DFT results

r²SCAN+rVV10//rev-vdW-DF2 gives the reaction Ru(EtCp)2* → Ru(EtCp)* + (EtCp)* on Ru(0001) precovered with 7.5 CO per nm² (1.59 nm² cell) (remark: the same calculation in rev-vdW-DF2 missed its lab check on clean surfaces' barriers; the clean surface's value is doubtful; DFT didn't follow the whole path) a change in transition-state energy from the clean surface, with both energies relative to the gas of -0.82 eV.
r²SCAN with HSE06 band edges predicts that Sc on Mg's site in MgZn7Se8 [F-43m] (an ordered alloy, with the pure elements as reservoirs) (remark: not checked against measurements) has a defect formation enthalpy with the Fermi energy at midgap of -0.68 eV and an equilibrium charge state for a mid-gap Fermi level of 1 e.
rev-vdW-DF2 gives Cp2Ru on a clean Re(0001) surface (coverage 0.95 per nm², intact) (remark: the same calculation in r2SCAN+rVV10 missed its lab check; partly dissociated, with a bond stretched by over 18%; at best metastable, as a reacted form is lower in r2SCAN+rVV10) an adsorption energy E$_{ads}$ (negative = exothermic) of -2.29 eV.
HSE06 hybrid DFT predicts that a silver interstitial (Ag$_{\mathrm{i}}$) in m-HfO$_2$ (charge +2, spin 1/2, about Ci symmetry, nucleus: Hf with 7 O at 2.02 to 2.31 Å, 3.31 Å from the atom with the most spin, mean of 2 alike) has an integrated spin magnetization in the atom's Voronoi volume of -0.001 electrons and an atomic d spin population ρ$_d$ (PAW sphere) of -0.001 electrons.
r²SCAN-D4/SMD//B3LYP-D4 gives aqueous Si-N acid hydrolysis of SiF₃-NHSi(OH)₃ (SiN cluster model) with H₃O⁺ (associative pathway, 3 additional explicit waters, etchant concentration 1 mol/L) (remark: this method missed its lab check) a ΔG(separated reactants → adduct IM3) at 25 °C of 1.6 kJ mol⁻¹, a Gibbs free energy of the fourth transition state (Si-N bond cleavage) relative to the separated reactants at 25 °C of 17.0 kJ mol⁻¹ and a Gibbs free energy change from the separated reactants to the product complex at 25 °C of -35.0 kJ mol⁻¹.
optB88-vdW//rev-vdW-DF2 gives CHCHCHC* dissociation to CCHCHC* + H* at the (100) surface of rhodium (remark: not checked against measurements) an energy of reaction with all species adsorbed separately of -0.32 eV.
HSE06 hybrid DFT predicts that C_O-H complex near the a-HfO$_2$/a-InGaZnO$_4$ interface (3.1 Å into the amorphous InGaZnO4 from interface 1) (remark: one site in one model; its depth differs with its charge; this method missed its lab check) has an isotropic C$\bar{1}$3 hyperfine coupling of the atom with the largest spin density, charge state +2 of 86.3 MHz.
HSE06 hybrid DFT predicts that oxygen-site nitrogen (N$_{\mathrm{O}}$) in monoclinic ZrO$_2$ (on the O site with 3 Zr neighbours at a mean 2.09 Å, net spin 0 μB at charge +5 and 1 μB at charge +4) (remark: it has rearranged away from the named sites; such values missed their lab check) has an emission bandwidth at 0 K for electron capture by a center of charge +5 of 0.61 eV.
optB88-vdW//rev-vdW-DF2 predicts that the reaction Sc(acac)3* + H* → Sc(acac)2* + Hacac* on Sc/Si-terminated ScSi(010) (axes c < a < b) (Hacac: acetylacetone (enol), acac: acetylacetonate) (remark: the same calculation in rev-vdW-DF2 missed its lab check) has an E$_a$ relative to separately adsorbed reactants of 2.78 eV.
one-shot HSE06 on r²SCAN+rVV10 orbitals and geometries predicts that a substrate-free ZrO$_2$ film 6 cation layers thick, cut parallel to the ($\bar{1}$11) plane of the monoclinic P21/c crystal (bare, doped with 1 Ta for Zr and 1 N for O per 44 Å² cell, dopants in the middle layers) (remark: not checked against measurements) has an energy of solution with monoclinic TaON as reactant and monoclinic ZrO$_2$ as product of 0.524 eV per Ta.
HSE06 hybrid DFT gives aluminum-site cerium (Ce$_{\mathrm{Al}}$) in ordered Ga$_{0.75}$Al$_{0.25}$P [P$\bar{4}$3m, cubic] (an ordered alloy) (remark: not checked against measurements) a sole stable charge state of 0.00 e.
ωB97X-D3(BJ) predicts that the pre-reaction complex of the gas-phase protolysis IrCl(CO)$_3$ + H$_2$O$_2$ → Ir(OOH)(CO)$_3$ + HCl (singlet) has a H–Cl distance (bond formed in the reaction) of 2.30 Å and a Mayer bond order (MBO) of the H–Cl bond created during the reaction of 0.08.
r²SCAN+rVV10//rev-vdW-DF2 gives Ti(CH$_3$)Cl* → Ti(CH$_3$)* + Cl* on Al$_3$Ti(110), Al-terminated, 5.7 Al(CH$_3$) nm⁻² precoverage (1.4 nm² cell) (remark: the same calculation in rev-vdW-DF2 missed its lab check on clean surfaces' barriers; the layer has a lower arrangement that the search missed; the barrier may be too high, as the path starts above the reactants' lowest state; the layer rearranges into a higher form than its reference, and a lower one may exist; the search may have missed a lower arrangement of the layer) an intrinsic activation energy of the surface step, from the adsorbed reactant of 1.03 eV and a change in transition-state energy from the clean surface, with both energies relative to the gas of 0.07 eV.
r2SCAN meta-GGA gives a complex of a carbon vacancy defect and carbon-site oxygen (v$_{\mathrm{C}}$–O$_{\mathrm{C}}$) in 4H-SiC (on the hexagonal site of C and the quasi-cubic site of C, net spin 0 μB at charge 0 and 1 μB at charge -1, in a metastable form at charge 0) (remark: such barriers missed their lab check, and real ones can be far lower) a classical electron-capture energy barrier from the crossing of the configuration-coordinate curves, initial charge 0 of 0.04 eV and an E$_b$ (Marcus), electron capture, q = 0 of 0.04 eV.
r²SCAN with half a core hole gives an O atom (of a hydroxyl; neighbours Ga at 2.05 Å (which has 6 O), Ga at 2.12 Å (5 O), Ga at 2.19 Å (5 O); H at 0.979 Å; 0.98 Å from the defect) at interstitial H (charge +1; as a hydroxyl; nearest metals Ga at 2.5 Å, Ga at 2.5 Å, Ga at 2.6 Å, Ga at 2.8 Å and Ga at 2.8 Å) in amorphous Ga$_2$O$_3$ (a-Ga$_2$O$_3$) (remark: such values missed their lab check; a learned potential made the glass) an O K-edge XANES onset shift (same atom, with defect minus without) of 1.34 eV and an O K-edge XANES centroid shift (same atom, with defect minus without) of 0.76 eV.
B3LYP-D4/C-PCM gives the third TS of the aqueous Si(OH)F$_2$-OSiH$_3$ + HF reaction (Si-O bond-breaking pathway, cluster model of SiO$_2$) (2 further explicit waters, etchant at 1 mol/L, associative path; at this point: Si-O breaks) a d(Si–O) for the bond to the leaving group of 2.238 Å and a magnitude of the imaginary vibrational frequency of 106 1/cm.
ωB97X-D3(BJ) gives an intermediate complex in the ligand exchange TaHF$_4$ + BH$_3$ → TaH$_2$F$_3$ + BH$_2$F in the gas phase (singlet, with both the old and the new bonds) an entropy minus the summed entropies of the isolated reactants, all at 1 bar and 298 K of -149.0 J/(mol K), a r(Ta–B) for the extra bond linking the two reactants of 2.59 Å, a Ta-B MBO (additional reactant–reactant bond) of 0.20 and a sum of Hirshfeld atomic charges Σq over the fragment from reactant 1 of 0.11 e.
RPBE//r²SCAN+rVV10 predicts that the reaction HF(g) → F(surface) + 1/2 H2(g) on F/Au(111) with 4.6 F atoms nm⁻² adsorbed on the originally clean surface (0.87 nm² cell) (remark: r2SCAN+rVV10 missed its lab check) has a coverage-averaged reaction energy, 0 → this coverage of 1.41 eV.
HSE06 hybrid DFT gives aluminum-site nickel (Ni$_{\mathrm{Al}}$) in normal spinel MgAl$_2$O$_4$ (remark: a further charge may be stable; this method missed its lab check) a highest stable charge state of 1 e.
harmonic transition-state theory on RPBE//rev-vdW-DF2 predicts that the reaction Co(CH3CH(CH2)NC(CH3)NCH(CH3)CH3)(iPr-amd)* → Co(iPr-amd)* + CH3CH(CH2)NC(CH3)NCH(CH3)CH3* on Co(0001) (iPr-amd: N,N'-diisopropylacetamidinate) (remark: the barrier may be far too high, as the path may not begin at the reactant's lowest pose) has a log10 k$_{fwd}$ (s⁻¹) at 200 °C of 13.0, a log10 k$_{fwd}$ (s⁻¹) at 300 °C of 13.1, a log10 k$_{fwd}$ (s⁻¹) at 400 °C of 13.1 and a log10 of the reverse rate constant in s⁻¹ at 300 °C, per site at unit coverages of 6.4.
r²SCAN+rVV10 predicts that the etch step (*O)SiF3 + Cl(g) → *O• + SiClF3(g) (Cl• breaking the last Si-O back bond, from the Si side; once the site has reacted with 2 HF) on alpha-cristobalite SiO$_2$ (101) surface bearing 4.9 F per square nanometre (1.63 nm² cell) has a Si-Cl separation at the saddle point (bond formed in the reaction) of 2.07 Å, a silicon-oxygen distance in the transition-state geometry, for the bond that breaks of 2.04 Å and a lower-bound estimate of the imaginary harmonic frequency at the transition state of 257 1/cm.
HSE06 on r²SCAN geometries predicts that an O atom (bonded to 2 In, 1 Ga and 1 Zn; 2.95 Å from the defect) at an O vacancy with one H 2.7 Å away (charge -1; as H on metal; the missing O was bonded to 1 Ga and 2 Zn; the metals nearest to the vacant site are Ga at 1.4 Å, Zn at 1.8 Å, Ga at 2.9 Å, Zn at 3.4 Å and Ga at 3.7 Å) in reduced-density amorphous InGaZnO$_4$ (ρ = 5.53 g cm⁻³) (remark: such values missed their lab check; a learned potential made the glass; metals trap two of the electrons, and in HSE06 such forms are almost never as stable as charge +1; the sign means little, as η is near 1) has a NQCC C_Q for ¹⁷O of 3.73 MHz.
DD-PBE0 on HSE06 geometries gives a complex of nitrogen-site fluorine and gallium-site cadmium (F$_{\mathrm{N}}$–Cd$_{\mathrm{Ga}}$) in wurtzite GaN [P6$_3$mc, hexagonal] (charge 0, spin 1/2, about C1 symmetry, nucleus: Ga with 4 N at 1.93 to 1.96 Å, 3.12 Å from the atom with the most spin) (remark: this charge is never the stable one) an e²qQ/h for ⁶⁹Ga of 3.00 MHz and an integrated spin magnetization in the atom's Voronoi volume of 0.011 electrons.
r2SCAN meta-GGA predicts that a Zn atom (bonded to 4 O; 2.82 Å from the defect) at interstitial H (charge -1; as a hydroxyl; nearest metals Ga at 2.3 Å, Zn at 2.4 Å, Zn at 2.7 Å, In at 2.8 Å and Ga at 2.8 Å) in amorphous In-Ga-Zn-O (In:Ga:Zn = 1:3:2) (remark: not checked against measurements; a learned potential made the glass; metals trap two of the electrons, and in HSE06 such forms are almost never as stable as charge +1; includes a lasting rearrangement of the glass; without the cell's charged background, about 0.2 eV higher per unit of positive charge; with the core hole its sign may differ) has an initial-state Zn 1s core-level binding energy shift relative to the Zn average in the defect-free film of 0.23 eV and an initial-state chemical shift of the Zn 1s XPS binding energy from the same atom's defect-free value of -0.10 eV.
optB88-vdW//rev-vdW-DF2 gives the reaction MoH2Cp2* → MoH2(Cp)* + (Cp)* on Mo(111) (remark: this method puts whole depositions too far uphill; an adsorbate's ring lies on the surface, and has nearly left its metal) an energy of reaction with all species adsorbed separately of -0.62 eV.
RPBE//rev-vdW-DF2 gives NH adsorbed on Ir(100) (remark: the same calculation in rev-vdW-DF2 missed its lab check) a formation energy with NH$_3$(g) and H$_2$(g) as reference states of 0.27 eV.
HSE06 on r²SCAN geometries gives an In atom (bonded to 6 O; 3.58 Å from the defect) at interstitial H (charge -1; as H on metal; nearest metals In at 1.8 Å, In at 2.0 Å, In at 2.1 Å, Ga at 3.2 Å and In at 3.5 Å) in a-InGaO (In:Ga = 2:1) (remark: such values missed their lab check, which had only other elements; a learned potential made the glass; usually not the lowest form at this charge) a ¹¹⁵In C_Q of 285 MHz.
RPBE//r²SCAN+rVV10 predicts that the etch step *AlF + *O + HF(g) + H2O(g) → *AlF-F + *O-H + H2O(g), where F is shared with Al (HF splitting its H-F bond over AlF and O, with H2O as the proton's relay) on fluorinated α-Al2O3(1-102), with 8.2 terminal F and 8.2 bridging F per nm² (at a site with one Al that starts bonded to O at 1.83, O at 1.85, O at 1.88, O at 1.94, O at 2.00 and F at 1.93 Å, 1.22 nm² cell) (remark: not checked against measurements; a barrierless path may exist; a better way to the gas may need less; a higher saddle may lie on the way; no saddle was found; other bonds change too; the surface is metastable, as it has a lower form) has a ΔE‡ relative to the initial state of the path of 2.89 eV.
HSE06 hybrid DFT gives a complex of a hydrogen interstitial and hafnium-site titanium (H$_{\mathrm{i}}$–Ti$_{\mathrm{Hf}}$) in ordered Hf$_{0.5}$Zr$_{0.5}$O$_2$ [Pc, monoclinic] (polar orthorhombic phase, Hf and Zr in alternate (001) planes, charge -3, spin 1, about C1 symmetry, nucleus: H with 1 Hf at 1.97 Å, 1 Zr at 1.97 Å and 2 O at 2.15 to 2.17 Å, part of the defect, 2.64 Å from the atom with the most spin) a ¹H principal hyperfine coupling constant (smallest in magnitude) of -5.23 MHz, a ¹H principal hyperfine coupling constant (intermediate in magnitude) of -5.47 MHz and a ¹H principal hyperfine coupling constant (largest in magnitude) of 7.07 MHz.
r²SCAN+rVV10 gives WCl$_5$ on an initially clean (10$\bar{1}$0) surface of AlN (coverage 1.08 per nm², intact) (remark: at best metastable, as a reacted form is lower in r2SCAN+rVV10) a shortest interfacial Cl-Al bond, adsorbate Cl to substrate Al of 2.21 Å, a shortest interfacial W-N bond, adsorbate W to substrate N of 2.06 Å and a largest change in W-Cl bond length on adsorption of 0.392 Å.
DD-PBE0 on HSE06 geometries gives Tc on Ti's site in rutile TiO2 [P42/mnm] (charge +2, spin 1/2, about C2 symmetry, nucleus: Ti with 6 O at 1.93 to 2.07 Å, 3.63 Å from the atom with the most spin, mean of 4 alike) (remark: hardly checked against measurements for such a metal) a ⁴⁷Ti Fermi contact term a$_{iso}$ of -3.09 MHz and a dipolar hyperfine constant T for ⁴⁷Ti (A∥ = a$_{iso}$ + 2T) of -0.42 MHz.
HSE06 hybrid DFT predicts that zinc on the silicon site near the interface of a-SiO$_2$ on a-InGaZnO$_4$ (2.3 Å into the amorphous SiO2 from interface 1, at a site bonded to 4 O) (remark: one site in one model; one charge is only metastable; this method missed its lab check; includes rebonding) has a vertical CTL (-1 → -2) referenced to the VBM of a-InGaZnO$_4$ of 3.63 eV, a lattice relaxation energy following the vertical -1 → -2 transition of 0.89 eV, a vertical CTL (-2 → -1) referenced to the VBM of a-InGaZnO$_4$ of 1.35 eV, a lattice relaxation energy following the vertical -2 → -1 transition of 1.39 eV and a configuration coordinate displacement ΔQ for the -1/-2 transition of 11.8 amu^½ Å.